Calculated properties

Compound, Space group, Method, Atomic volume [Å3/atom]
Mg1 O3 Zn2, R3, PBEsol, 11.8